Calculated properties

Formula & Space group & Case & Theory & Remark & Result \\
\hline
O$_4$SiZr & I4$_1$/amd & V$_\text{Si}$ defect, net spin 2 μB at charge 0 and 1 μB at charge -1 & HSE06 hybrid DFT & the same atoms are lower as another defect; such barriers missed their lab check, and real ones can be far lower & Marcus barrier height for electron trapping at the defect with charge 0 1.26 eV; classical h⁺ capture barrier (CCD curve crossing, q$_{initial}$ = -1) 0.28 eV; Marcus-theory energy barrier to hole capture, initial charge -1 0.11 eV \\
β-Ga2O3 & C2/m & interstitial O, net spin 1 μB at charge -1 and 0 μB at charge -2, in a metastable form at charge -2 & r2SCAN meta-GGA & one charge is never the lowest (negative U); a lower electronic state was found; the carrier changes its orbital on the way; the host also self-traps holes; such barriers missed their lab check, and real ones can be far lower & Marcus-theory energy barrier to hole capture, initial charge -2 0.04 eV \\
diamond (C) & - & N$_\text{i}$ defect, net spin 0 μB at charge +1 and 1 μB at charge 0 & DD-r2SCAN & such barriers missed their lab check, and real ones can be far lower & Marcus-theory energy barrier to hole capture, initial charge 0 0.76 eV \\
rutile (O$_2$Ti) & - & Mo$_\text{Ti}$ defect, net spin 2 μB at charge 0 and 3 μB at charge -1, in a metastable form at charge 0 & HISS & the carrier changes its orbital on the way; depends on the cell's size; the host also self-traps holes; such barriers missed their lab check, and real ones can be far lower & Marcus-theory energy barrier to hole capture, initial charge -1 1.60 eV \\
zinc-blende ZnSe & F-43m & Sn on Zn's site, net spin 0 μB at charge +2 and 1 μB at charge +1 & r2SCAN meta-GGA & such barriers missed their lab check, and real ones can be far lower & Marcus barrier height for electron trapping at the defect with charge +2 0.20 eV; classical h⁺ capture barrier (CCD curve crossing, q$_{initial}$ = +1) 0.07 eV; Marcus-theory energy barrier to hole capture, initial charge +1 0.05 eV \\
zinc-blende CdTe & F-43m & Os on Cd's site, net spin 1 μB at charge +1 and 2 μB at charge 0 & HISS & the spin is unsure; such barriers missed their lab check, and real ones can be far lower & Marcus barrier height for electron trapping at the defect with charge +1 0.38 eV; Marcus-theory energy barrier to hole capture, initial charge 0 0.31 eV \\
monoclinic O$_2$Zr & P2$_1$/c & Cd$_\text{Zr}$ defect, net spin 1 μB at charge +1 and 0 μB at charge 0 & DD-r2SCAN & the same atoms are lower as another defect; the carrier changes its orbital on the way; the host also self-traps holes; such barriers missed their lab check, and real ones can be far lower & Marcus-theory energy barrier to hole capture, initial charge 0 0.00 eV \\
cubic O$_3$Y$_2$ & Ia$\bar{3}$ & Co$_\text{Y}$ defect, on the Y site with 6 O neighbours at a mean 2.28 Å, net spin 4 μB at charge 0 and 3 μB at charge -1 & HSE06 hybrid DFT & the carrier changes its orbital on the way; a real capture probably passes through an excited state; the host also self-traps holes; such barriers missed their lab check, and real ones can be far lower & Marcus-theory energy barrier to hole capture, initial charge -1 0.17 eV \\
4H-CSi & - & (Ge$_\text{Si}$ + Mg$_\text{Si}$) complex, on the hexagonal site of Si and the quasi-cubic site of Si, net spin 2 μB at charge 0 and 1 μB at charge -1 & HSE06 hybrid DFT & the pair isn't bound at some charges; the carrier changes its orbital on the way; such barriers missed their lab check, and real ones can be far lower & Marcus-theory energy barrier to hole capture, initial charge -1 0.12 eV \\
h-BN & P6$_3$/mmc & C$_\text{N}$ defect, net spin 1 μB at charge 0 and 0 μB at charge -1 & r2SCAN meta-GGA & such barriers missed their lab check, and real ones can be far lower & Marcus-theory energy barrier to hole capture, initial charge -1 1.53 eV \\
GaN & - & (S$_\text{N}$ + V$_\text{Ga}$) complex, net spin 2 μB at charge 0 and 1 μB at charge -1 & DD-r2SCAN & such barriers missed their lab check, and real ones can be far lower & Marcus barrier height for electron trapping at the defect with charge 0 0.59 eV; Marcus-theory energy barrier to hole capture, initial charge -1 0.54 eV \\
α-Al$_2$O$_3$ & - & Au$_\text{Al}$ defect, net spin 1 μB at charge +1 and 2 μB at charge 0 & DD-r2SCAN & such barriers missed their lab check, and real ones can be far lower & Marcus-theory energy barrier to hole capture, initial charge 0 0.49 eV \\